Calculated properties

| formula | case | functional | remark | ¹⁷O quadrupolar coupling constant C_Q [MHz] | quadrupolar asymmetry |
|---|---|---|---|---|---|
| amorphous indium gallium zinc oxide with an atomic ratio of In:Ga:Zn = 5:1:6 | O atom (bonded to 2 In and 2 Zn; 3.22 Å from the defect) at interstitial H (charge -1; as a hydroxyl; nearest metals Zn at 2.5 Å, In at 2.6 Å, In at 2.6 Å, Ga at 2.7 Å and Zn at 2.9 Å) | DFT-r2SCAN | such values missed their lab check; a learned potential made the glass; it may ionize in a larger cell; metals trap two of the electrons, and in HSE06 such forms are almost never as stable as charge +1 | -3.63 | 0.86 |